{"compound": "hydroxylated ZnO(0001) (wurtzite) with 5.6 μ-OH per nm²", "system": "reaction O-H* + InCl3 → O-InCl2* + HCl (first ligand exchange), 1.08 nm² cell", "method": "RPBE//r2SCAN+rVV10", "remark": "not checked against measurements; includes a rearrangement of the surface; the polar slab has an unscreened field", "adsorption energy prior to reaction (negative values indicate binding) [eV]": -1.72}
{"compound": "adsorbate-free monoclinic ZrO₂(001)", "system": "etch step CF4(g) → CF3 (on 1 O and 1 Zr) + F (on 2 Zr) (CF4 breaking its C-F bond), 1.07 nm² cell", "method": "HSE06-D3(BJ)//r2SCAN+rVV10", "remark": "not checked against measurements; the surface is metastable, as it has a lower form", "pre-reaction adsorption energy (negative = favorable) [eV]": -0.25, "E(product) − E(separated reactants) [eV]": -3.02}
{"compound": "θ-TaN(0001), with a full layer of NH in the places of the next N", "system": "reaction N-Ta(NtBu)(NEt2)2* + H → N-Ta(NtBu)(NEt2)* + HNEt2 (ligand's removal by a hydrogen atom; following N-H* + Ta(NtBu)(NEt2)3 → N-Ta(NtBu)(NEt2)2* + HNEt2; the grafted Ta is bonded to one N of the surface), 0.89 nm² cell", "method": "rev-vdW-DF2//r2SCAN+rVV10", "remark": "not checked against measurements; its electronic state is in doubt", "adsorption energy prior to reaction, negative for binding [eV]": -1.21, "net reaction energy including product desorption, from separated reactants to separated products [eV]": -2.34, "energy change from the separated reactants to the separated products, at the energetically preferred site found [eV]": -2.37, "product-complex energy relative to the separated reactants (products adsorbed, not yet desorbed) [eV]": -3.11, "ΔE_des of the gaseous product [eV]": 0.77}
{"compound": "H-terminated Ge(100)-(2×1) (one H per dimer atom)", "system": "etch step (*Ge)2(*GeH)Ge(OH) + H2O(g) → (*Ge)2Ge(OH)2 + *GeH2 (H2O breaking the Ge-Ge dimer bond), 1.28 nm² cell", "method": "HSE06-D3(BJ)//r2SCAN+rVV10", "remark": "not checked against measurements", "pre-reaction adsorption energy (negative = favorable) [eV]": -0.46, "E(product) − E(separated reactants) [eV]": -0.15}
{"compound": "β-Si3N4(0001) with 6.0 NH2 and 6.0 NH per nm²", "system": "reaction Si-N-H* + BCl3 → Si-N-BCl2* + HCl (next cycle's ligand exchange; following N-H* + SiCl4 → N-SiCl3* + HCl and then N-SiCl3* + NH3 → N-SiCl2(NH2)* + HCl and then N-SiCl2(NH2)* + NH3 → N-SiCl(NH2)2* + HCl and then N-SiCl(NH2)2* + NH3 → N-Si(NH2)3* + HCl; the grafted Si is bonded to one NH of the surface), 1.50 nm² cell", "method": "r2SCAN+rVV10", "remark": "not checked against measurements", "adsorption energy prior to reaction (negative values indicate binding) [eV]": -1.78, "reaction energy after byproduct desorption, relative to the separated reactants [eV]": -0.62, "E_rxn at the preferred site among those considered (non-interacting reactants to non-interacting products) [eV]": -0.78, "reaction energy ΔE from non-interacting reactants to adsorbed products, desorption not included [eV]": -0.91, "energy required to desorb the gaseous product [eV]": 0.29}
{"compound": "AlN(10-10), with one NH2 on each top Al and one H on each top N", "system": "reaction N-AlH2(NEtMe2)* + NH3 → N-AlH(NH2)(NEtMe2)* + H2 (co-reactant's ligand exchange; following N-H* + AlH3(NEtMe2) → N-AlH2(NEtMe2)* + H2; the grafted Al is bonded to one N and two NH2 of the surface), 0.93 nm² cell", "method": "r2SCAN+rVV10", "remark": "not checked against measurements; a ligand had already left the adsorbed group, unlike in the equation; the reference surface relaxed to a lower form; the starting fragment isn't quite the equation's", "adsorption energy prior to reaction (negative values indicate binding) [eV]": -0.42, "reaction energy after byproduct desorption, relative to the separated reactants [eV]": -0.70, "E_rxn at the preferred site among those considered (non-interacting reactants to non-interacting products) [eV]": -0.75, "reaction energy ΔE from non-interacting reactants to adsorbed products, desorption not included [eV]": -0.80, "energy required to desorb the gaseous product [eV]": 0.09}
{"compound": "amorphous SiO₂ (4.1 F nm⁻²)", "system": "ligand transfer F* + AlCl3 → Cl* + AlFCl2, which hands Cl to a top Si atom (originally bonded to 3 O and 1 F), 1.45 nm² cell", "method": "HSE06-D3(BJ)//r2SCAN+rVV10", "remark": "not checked against measurements; one patch of a glass that a learned potential made; the surface is metastable, as it has a lower form", "pre-reaction adsorption energy, negative for a bound state [eV]": -0.94, "reaction energy ΔE = E(separated products) − E(separated reactants) [eV]": 0.31, "final-state energy before desorption, relative to the separated reactants [eV]": -0.67, "energy change on desorption of the gaseous product [eV]": 0.99}
{"compound": "bare MgO(100) surface", "system": "reaction H2O → OH* + H* (dissociative adsorption), 1.41 nm² cell", "method": "ωB97M-V//r2SCAN+rVV10", "remark": "not checked against measurements", "adsorption energy prior to reaction, negative for binding [eV]": -0.58}
{"compound": "otherwise bare AlSb(110)", "system": "reaction AsH3(g) + Cl* → AsH2* + HCl(g) (exchange with a surface group; the molecule's H atom bonds to the surface group's Cl atom, and the rest of the molecule stays on the surface) at a surface Al atom, a neighbouring Sb bears H, 1.61 nm² cell", "method": "ωB97M-V//r2SCAN+rVV10", "remark": "not checked against measurements", "adsorption energy prior to reaction, negative for binding [eV]": -0.99, "net reaction energy including product desorption, from separated reactants to separated products [eV]": 1.27}
{"compound": "a-AlOF", "system": "ligand transfer F* + In(CH3)3 → CH3* + InF(CH3)2, which hands CH3 to a top Al atom (originally bonded to 4 F and 2 O), 1.39 nm² cell", "method": "RPBE//r2SCAN+rVV10", "remark": "not checked against measurements; one site of one small amorphous model; the starting site has a lower form", "pre-reaction adsorption energy, negative for a bound state [eV]": -0.36, "reaction energy ΔE = E(separated products) − E(separated reactants) [eV]": 1.18, "final-state energy before desorption, relative to the separated reactants [eV]": 1.00, "energy change on desorption of the gaseous product [eV]": 0.18}
{"compound": "hydroxylated anatase TiO2(001), with 4.7 terminal OH per nm²", "system": "reaction (O)2Ti(OiPr)2* + H2O → (O)2Ti(OH)(OiPr)* + iPrOH (co-reactant's ligand exchange; following O-H* + Ti(OiPr)4 → O-Ti(OiPr)3* + iPrOH and then O-H* + O-Ti(OiPr)3* → (O)2Ti(OiPr)2* + iPrOH; the grafted Ti is bonded to two O of the surface), 1.28 nm² cell", "method": "rev-vdW-DF2//r2SCAN+rVV10", "remark": "not checked against measurements", "adsorption energy prior to reaction, negative for binding [eV]": -0.58, "net reaction energy including product desorption, from separated reactants to separated products [eV]": 0.32, "product-complex energy relative to the separated reactants (products adsorbed, not yet desorbed) [eV]": -0.32, "ΔE_des of the gaseous product [eV]": 0.65}
{"compound": "clean GaAs (110)", "system": "reaction AsH3(g) → AsH2* + H* (dissociative adsorption; AsH2 goes to the In atom and H to the As atom) at two bonded surface atoms (bare In and bare As), 1.35 nm² cell", "method": "HSE06-D3(BJ)//r2SCAN+rVV10", "remark": "not checked against measurements", "adsorption energy prior to reaction, negative for binding [eV]": -0.79, "energy of the product relative to the separated reactants [eV]": -0.85}
{"compound": "a-Si₂N₂O (1.7 NH₂ nm⁻², 3.4 OH nm⁻², 3.4 NH nm⁻²)", "system": "etch step (*N)(*O)2Si(NH2) + HF(g) → (*N)(*O)2SiF + NH3(g) (HF replacing NH2), at the Si that starts bonded to O at 1.63, O at 1.64, N at 1.71 and N at 1.72 Å, whose 1.71 Å bond breaks, 1.18 nm² cell", "method": "r2SCAN+rVV10", "remark": "not checked against measurements; one patch of a glass that a learned potential made; one site of one small amorphous model; the surface is metastable, as it has a lower form", "pre-reaction adsorption energy (negative = favorable) [eV]": -0.99}
{"compound": "hydroxylated β-Ga2O3(010), with 5.8 terminal OH and 5.8 bridging OH per nm²", "system": "reaction O-H* + WF6 → O-WF5* + HF (first ligand exchange), 1.37 nm² cell", "method": "RPBE//r2SCAN+rVV10", "remark": "not checked against measurements; a more strongly bound state lies off this path", "adsorption energy prior to reaction, negative for binding [eV]": 0.25}
{"compound": "H-terminated Ge(001)-(2×1)", "system": "reaction SiH2Cl2(g) + H* → SiHCl2* + H2(g) (exchange with a surface group; the two bonds swap partners) at a surface Sn atom next to Ge, 2.56 nm² cell", "method": "RPBE//r2SCAN+rVV10", "remark": "not checked against measurements", "adsorption energy prior to reaction, negative for binding [eV]": 0.25, "net reaction energy including product desorption, from separated reactants to separated products [eV]": -0.05, "product-complex energy relative to the separated reactants (products adsorbed, not yet desorbed) [eV]": -0.01, "ΔE_des of the gaseous product [eV]": -0.04}
{"compound": "(100) LiF surface", "system": "ligand transfer F* + SiCl2(CH3)2 → Cl* + SiFCl(CH3)2, which hands Cl to a top Li atom (originally bonded to 5 F), 1.18 nm² cell", "method": "RPBE//r2SCAN+rVV10", "remark": "not checked against measurements", "pre-reaction adsorption energy, negative for a bound state [eV]": 0.24, "final-state energy before desorption, relative to the separated reactants [eV]": 1.04, "overall reaction energy for the lowest-energy surface structure found, separated reactants to separated products [eV]": 0.04}
{"compound": "a-Ta₂O₅ (4.7 OH/nm²)", "system": "reaction O-TaCl4* + H2O → O-TaCl3(OH)* + HCl (co-reactant's ligand exchange; following O-H* + TaCl5 → O-TaCl4* + HCl; the grafted Ta is bonded to one O of the surface; one surface proton has also moved), 1.27 nm² cell", "method": "RPBE//r2SCAN+rVV10", "remark": "not checked against measurements; one patch of a glass that a learned potential made; the reference surface relaxed to a lower form", "adsorption energy prior to reaction (negative values indicate binding) [eV]": -0.39, "reaction energy after byproduct desorption, relative to the separated reactants [eV]": 0.29, "E_rxn at the preferred site among those considered (non-interacting reactants to non-interacting products) [eV]": 0.11, "reaction energy ΔE from non-interacting reactants to adsorbed products, desorption not included [eV]": 0.01, "energy required to desorb the gaseous product [eV]": 0.28}
{"compound": "H-terminated 4H-SiC(0001) (one H per surface Si atom)", "system": "etch step (*C)3Si• + SF6(g) → (*C)3SiF + SF5(g) (the dangling bond taking F from SF6), 0.98 nm² cell", "method": "HSE06-D3(BJ)//r2SCAN+rVV10 with a ωB97M-V cluster correction", "remark": "not checked against measurements; on the hexagonally stacked one of this polytype's two terraces", "pre-reaction adsorption energy (negative = favorable) [eV]": -0.14, "reaction energy ΔEr (free reactants → free products) [eV]": -2.36, "adsorbed product complex energy with respect to the isolated reactants [eV]": -2.63, "E_des of the gaseous product [eV]": 0.27}
{"compound": "(2×2) reconstruction of clean GaAs(111)A", "system": "reaction Ga(C2H5)3(g) → Ga(C2H5)2* + C2H5* (dissociative adsorption; Ga(C2H5)2 goes to the As atom and C2H5 to the Ga atom) at two bonded surface atoms (bare Ga and bare As), 1.66 nm² cell", "method": "r2SCAN+rVV10", "remark": "not checked against measurements", "adsorption energy prior to reaction, negative for binding [eV]": -0.89, "energy of the product relative to the separated reactants [eV]": -1.57}
{"compound": "Si(100)-(2×1), with one Cl on each dimer atom", "system": "etch step (*Si)2(*SiCl)Si• + PF5(g) → (*Si)2(*SiCl)SiF + PF4(g) (the dangling bond taking F from PF5), 1.18 nm² cell", "method": "r2SCAN+rVV10", "remark": "not checked against measurements", "pre-reaction adsorption energy (negative = favorable) [eV]": -0.23, "reaction energy ΔEr (free reactants → free products) [eV]": -0.18, "adsorbed product complex energy with respect to the isolated reactants [eV]": -0.45, "E_des of the gaseous product [eV]": 0.27}
{"compound": "diamond(111), with one H on each top C atom", "system": "etch step (*C)3CH + H2O(g) → (*C)2CH(OH) + *CH (H2O breaking the C-C back bond), 0.88 nm² cell", "method": "r2SCAN+rVV10", "remark": "not checked against measurements", "pre-reaction adsorption energy (negative = favorable) [eV]": -0.13, "E(product) − E(separated reactants) [eV]": 5.38, "E(product) − E(separated reactants) at the best site found [eV]": 5.30}
{"compound": "TiN(111), with a full layer of NH in the places of the next N", "system": "reaction N-H* + MgCp2 → N-Mg(C5H5)* + CpH (first ligand exchange), 0.93 nm² cell", "method": "r2SCAN+rVV10", "remark": "not checked against measurements", "adsorption energy prior to reaction, negative for binding [eV]": -0.55, "net reaction energy including product desorption, from separated reactants to separated products [eV]": -0.66, "product-complex energy relative to the separated reactants (products adsorbed, not yet desorbed) [eV]": -1.17, "ΔE_des of the gaseous product [eV]": 0.51}
{"compound": "pristine Rh(111) surface", "system": "reaction CCTBA → CO* + C11H10Co2O5* (dissociative adsorption), 0.99 nm² cell", "method": "rev-vdW-DF2//r2SCAN+rVV10", "remark": "not checked against measurements; its electronic state is in doubt; r2SCAN+rVV10's magnetism here may be an artefact", "adsorption energy prior to reaction, negative for binding [eV]": -4.13, "E(product, best site found) − E(separated reactants) [eV]": -3.46}
{"compound": "a-HfO₂ (6.7 OH/nm²)", "system": "reaction O-AlCl2* + H2O → O-AlCl(OH)* + HCl (co-reactant's ligand exchange; following O-H* + AlCl3 → O-AlCl2* + HCl; the grafted Al is bonded to one O and one OH of the surface), 1.19 nm² cell", "method": "r2SCAN+rVV10", "remark": "not checked against measurements; one patch of a glass that a learned potential made", "adsorption energy prior to reaction (negative values indicate binding) [eV]": -1.01, "reaction energy after byproduct desorption, relative to the separated reactants [eV]": 0.40, "E_rxn at the preferred site among those considered (non-interacting reactants to non-interacting products) [eV]": 0.33, "reaction energy ΔE from non-interacting reactants to adsorbed products, desorption not included [eV]": -0.05, "energy required to desorb the gaseous product [eV]": 0.45}